Computed values

[PBEsol] W (space group Im-3m), uniaxial deformation normal to the (110) planes, Poisson effect suppressed: true tensile stress at 18% strain = 50.7 GPa, true tensile stress at 21% strain = 53.3 GPa
[ωB97M-V//r²SCAN+rVV10] AlMe2Cl adsorbed on GaN(10-10), with one OH on each top Ga and one H on each top N, not dissociated, surface concentration 1.01E14 cm-2 (remark: not checked against measurements; counts from the monomer, though the vapour can be largely dimers): adsorption energy E_ads (negative = exothermic) = -1.93 eV
[r²SCAN+rVV10] cation-codoped polar orthorhombic HfO2 containing La (12.5% of cation sites) and Mo (6.25% of cation sites), unstressed, one Hf26La4Mo2O64 SQS, uniform polarization inversion, SA-type oxygen displacement across the cation planes, Pbcm structure on the path: average anion displacement during polarization switching, measured against the cations = 0.794 angstrom, effective charge of an anion over its travel = -2.04 e
[LAK on r²SCAN geometries] a-InGaO (In:Ga = 3:1), O atom (bonded to 3 In; to 4 In without the defect; 3.24 Å from the defect) at an O vacancy holding one H (charge -1; as H on metal; the missing O was bonded to 3 In and 1 Ga; nearest metals Ga at 1.3 Å, In at 1.7 Å, In at 2.6 Å, In at 2.6 Å and In at 3.7 Å) (remark: such values missed their lab check; a learned potential made the glass; metals trap two of the electrons, and in HSE06 such forms are almost never as stable as charge +1): ¹⁷O quadrupole coupling constant (C_Q) = 5.03 MHz
[HSE06 on r²SCAN geometries] amorphous indium gallium zinc oxide with an atomic ratio of In:Ga:Zn = 3:1:1, O atom (bonded to 2 In, 1 Ga and 1 Zn; 3.44 Å from the defect) at an O vacancy (charge +2; the missing O was bonded to 1 In and 3 Zn; nearest metals Zn at 2.2 Å, Zn at 2.6 Å, In at 2.7 Å, Zn at 2.7 Å and Zn at 3.3 Å) (remark: such values missed their lab check; a learned potential made the glass): ¹⁷O quadrupole coupling constant (C_Q) = 2.83 MHz
[harmonic transition-state theory on optB88-vdW//rev-vdW-DF2] Ti(CH2)(CH3)* dissociation to Ti(CH3)* + CH2* on Al3Ti(110)-Al (remark: the same calculation in rev-vdW-DF2 missed its lab check on barriers; the saddle has no imaginary mode on a rigid slab): log10(kf/s⁻¹) at 200 °C = 4.5, log10(kf/s⁻¹) at 300 °C = 6.2, log10(kf/s⁻¹) at 400 °C = 7.4, log10 of the backward rate constant in site⁻¹ s⁻¹ at 300 °C and unit coverages = 10.4
[CCSD(T)//ωB97X-D3(BJ)] gas-phase electron-impact dissociative ionization HfClBr2 + e⁻ → Br⁺ + HfClBr + 2e⁻ (remark: not checked against measurements): reaction threshold energy from thermochemistry at 0 K = 16.09 eV
[HSE06 ΔSCF on r²SCAN+rVV10 geometries] fluorinated wurtzite ZnO(0001), with 5.6 bridging F per nm², surface O atom (bonded to 4 Zn; 2.0 Å below the surface's top heavy atom; one of 6 alike) (remark: its lab check passed, but had no case like this; the slab has an unscreened polarization field): O 1s binding energy (referenced to the vacuum level, calibrated to one measured line) = 535.70 eV
[LDA] monoclinic (P21/c) Hf0.5Zr0.5O2 with Ce on 6.25% of the cation sites, clamped to the polar phase's (111) plane at +3% biaxial strain, in its own lowest orientation, one quasi-random Hf15Zr15Ce2O64 cell (remark: not checked against measurements): shortest lattice parameter of the pseudocubic cell = 4.958 angstrom, pseudocubic lattice parameter bpc, with apc ≤ bpc ≤ cpc = 5.106 angstrom, long-axis lattice parameter of the pseudocubic cell = 5.325 angstrom
[RPBE//rev-vdW-DF2] Mo(cyclo[CCHCHCHCHCH])(C6H6) adsorbed on Si-terminated Mo5Si3(110) (remark: the same calculation in rev-vdW-DF2 missed its lab check): formation energy relative to Mo(s), CH4(g) and H2(g) = 15.00 eV
[binary-encounter-Bethe (BEB) theory on Hartree-Fock orbitals with an ωB97M-V threshold] gaseous RuCp(allyl), name: (allyl)(cyclopentadienyl)ruthenium (remark: not checked against measurements; Hartree-Fock's electronic state may differ from DFT's): maximum total EI cross section = 24.2 Å², position of the maximum in the electron ionisation cross-section = 74 eV
[optB88-vdW//rev-vdW-DF2] the reaction Ru(C6H6)(chd)* → Ru(chd)* + C6H6* on Ru(0001) precovered with 7.5 H per nm², 1.59 nm² cell, chd: 1,3-cyclohexadiene (remark: the same calculation in rev-vdW-DF2 missed its lab check on clean surfaces' barriers; the path may rise further; any barrier to entering the layer is left out; only an estimate, as no saddle converged): TS energy vs. gas-phase reactant = -0.60 eV